Computed values

Compound & Case & Theory & Remark & ΔE of passivation with O$_2$ and N$_2$ molecular references at E$_F$ = E$_{midgap}$(Si), negative = exothermic [eV] \\
\hline
N dangling bond, backed by two Si, with its N atom replaced by O, near the Si(001)/Si$_2$N$_2$O interface & at a depth of 4.6 Å in amorphous Si$_2$N$_2$O from interface 1 & r2SCAN meta-GGA & one site in one model; not checked against measurements & -3.94 \\